compound  case  functional  remark  shortest bond from adsorbate C to surface Ir [Å]  C-H bond length within the adsorbate [Å]
CH2 adsorbed on Ir(111) precovered with 7.8 CH3 per nm²  1.03 nm² cell  rev-vdW-DF2  the layer rearranges into a higher form than its reference, and a lower one may exist; an adsorbed state may be short-lived  2.06  1.10